Relaxed structures from a DFT study of CH3C adsorbed on Al-terminated Ni2Al3(10-11)

They can include metastable forms and reference structures, such as a clean host or a free molecule. Learned potentials proposed many of the starting structures, and made any amorphous part.

A slab (Al60C2H3Ni30), relaxed in rev-vdW-DF2 with the first 50 atoms held:
95
Lattice="11.7163 0 0 -5.5533 10.3166 0 0 0 25" pbc="T T F"
Al 5.361 1.13 6
Al 1.908 3.193 6
Al -1.546 5.256 6
Al 6.716 7.32 6
Al 3.262 9.383 6
Al 2.685 0.572 6.107
Al 8.154 1.882 6.054
Al -0.769 2.635 6.107
Al 4.7 3.946 6.054
Al 7.493 4.698 6.107
Al 1.246 6.009 6.054
Al 4.039 6.762 6.107
Al -2.208 8.072 6.054
Al 0.585 8.825 6.107
Al 6.055 10.136 6.054
Ni 9.837 0.777 7.418
Ni 6.383 2.841 7.418
Ni 2.929 4.904 7.418
Ni -0.524 6.967 7.418
Ni -3.978 9.031 7.418
Ni 7.162 0.221 7.528
Ni 3.708 2.284 7.528
Ni 0.254 4.348 7.528
Ni -3.2 6.411 7.528
Ni 5.063 8.474 7.528
Al 2.598 0.427 8.839
Al -0.856 2.49 8.839
Al 7.407 4.553 8.839
Al 3.953 6.617 8.839
Al 0.499 8.68 8.839
Al 5.391 1.179 8.892
Al 8.184 1.932 8.946
Al 1.937 3.243 8.892
Al 4.73 3.995 8.946
Al -1.517 5.306 8.892
Al 1.276 6.059 8.946
Al 6.746 7.369 8.892
Al -2.178 8.122 8.946
Al 3.292 9.433 8.892
Al 6.085 10.185 8.946
Ni 7.074 0.074 10.257
Ni 3.62 2.138 10.257
Ni 0.166 4.201 10.257
Ni -3.287 6.264 10.257
Ni 4.975 8.328 10.257
Ni 0.945 1.582 10.366
Ni 9.207 3.645 10.366
Ni 5.753 5.708 10.366
Ni 2.299 7.771 10.366
Ni -1.155 9.835 10.366
Al 8.099 1.795 11.642
Al 4.645 3.865 11.641
Al -2.252 7.986 11.641
Al 6.004 10.045 11.642
Al 2.613 0.441 11.709
Al -0.837 2.521 11.719
Al 7.412 4.573 11.709
Al 1.193 5.92 11.651
Al 3.973 6.64 11.714
Al 0.51 8.709 11.714
Al 5.41 1.221 11.768
Al 1.955 3.278 11.787
Al -1.494 5.339 11.787
Al 6.773 7.406 11.768
Al 3.315 9.471 11.767
Ni 0.828 1.39 13.169
Ni 9.093 3.451 13.169
Ni 2.986 4.997 13.236
Ni 5.661 5.515 13.203
Ni -0.469 7.061 13.236
Ni 2.193 7.593 13.212
Ni -1.28 9.662 13.203
Ni 9.877 0.844 13.285
Ni 6.407 2.93 13.274
Ni -3.91 9.094 13.274
Al 7.977 1.625 14.424
Al 4.492 3.686 14.434
Al 1.113 5.785 14.438
Al -2.337 7.767 14.434
Al 5.912 9.857 14.424
Al 2.688 0.663 14.48
Al 5.331 1.117 14.47
Al -0.762 2.647 14.46
Al 1.817 3.221 14.495
Al 7.572 4.743 14.48
Al -1.481 5.191 14.494
Al 4.082 6.801 14.479
Al 6.72 7.286 14.47
Al 0.6 8.88 14.48
Al 3.246 9.357 14.483
C 0.172 4.216 15.413
C 0.209 4.289 16.967
H -0.192 5.245 17.349
H -0.385 3.49 17.441
H 1.235 4.196 17.365

A slab (Al60C2H3Ni30), relaxed in rev-vdW-DF2 with the first 50 atoms held:
95
Lattice="11.7163 0 0 -5.5533 10.3166 0 0 0 25" pbc="T T F"
Al 5.361 1.13 6
Al 1.908 3.193 6
Al -1.546 5.256 6
Al 6.716 7.32 6
Al 3.262 9.383 6
Al 2.685 0.572 6.107
Al 8.154 1.882 6.054
Al -0.769 2.635 6.107
Al 4.7 3.946 6.054
Al 7.493 4.698 6.107
Al 1.246 6.009 6.054
Al 4.039 6.762 6.107
Al -2.208 8.072 6.054
Al 0.585 8.825 6.107
Al 6.055 10.136 6.054
Ni 9.837 0.777 7.418
Ni 6.383 2.841 7.418
Ni 2.929 4.904 7.418
Ni -0.524 6.967 7.418
Ni -3.978 9.031 7.418
Ni 7.162 0.221 7.528
Ni 3.708 2.284 7.528
Ni 0.254 4.348 7.528
Ni -3.2 6.411 7.528
Ni 5.063 8.474 7.528
Al 2.598 0.427 8.839
Al -0.856 2.49 8.839
Al 7.407 4.553 8.839
Al 3.953 6.617 8.839
Al 0.499 8.68 8.839
Al 5.391 1.179 8.892
Al 8.184 1.932 8.946
Al 1.937 3.243 8.892
Al 4.73 3.995 8.946
Al -1.517 5.306 8.892
Al 1.276 6.059 8.946
Al 6.746 7.369 8.892
Al -2.178 8.122 8.946
Al 3.292 9.433 8.892
Al 6.085 10.185 8.946
Ni 7.074 0.074 10.257
Ni 3.62 2.138 10.257
Ni 0.166 4.201 10.257
Ni -3.287 6.264 10.257
Ni 4.975 8.328 10.257
Ni 0.945 1.582 10.366
Ni 9.207 3.645 10.366
Ni 5.753 5.708 10.366
Ni 2.299 7.771 10.366
Ni -1.155 9.835 10.366
Al 8.123 1.807 11.649
Al -2.259 8.009 11.649
Al 2.663 0.454 11.74
Al -0.863 2.56 11.739
Al 4.654 3.863 11.659
Al 7.419 4.549 11.71
Al 1.195 5.929 11.659
Al 3.978 6.658 11.746
Al 0.489 8.689 11.71
Al 5.973 9.998 11.679
Al 5.44 1.214 11.786
Al 1.968 3.294 11.771
Al -1.509 5.365 11.786
Al 6.79 7.39 11.769
Al 3.289 9.482 11.769
Ni 0.851 1.425 12.873
Ni 9.918 0.841 13.249
Ni 5.65 5.537 13.216
Ni 2.198 7.6 13.216
Ni -3.961 9.132 13.25
Ni 6.452 2.932 13.29
Ni 9.1 3.422 13.312
Ni 2.972 4.974 13.276
Ni -0.477 7.07 13.29
Ni -1.3 9.635 13.312
Al 7.941 1.457 14.379
Al 4.54 3.696 14.449
Al 7.59 4.905 14.428
Al 1.103 5.75 14.449
Al -2.481 7.683 14.379
Al 0.722 9.008 14.429
Al 5.223 1.169 14.49
Al 1.861 3.114 14.482
Al -1.446 5.153 14.49
Al 6.515 7.484 14.451
Al 3.502 9.284 14.451
Al 2.536 0.622 14.575
Al -0.652 2.528 14.573
Al 4.003 6.7 14.56
Al 6.143 10.283 14.67
C 0.953 1.589 15.735
C 1.037 1.727 17.266
H 2.08 1.816 17.615
H 0.503 2.622 17.629
H 0.597 0.857 17.783
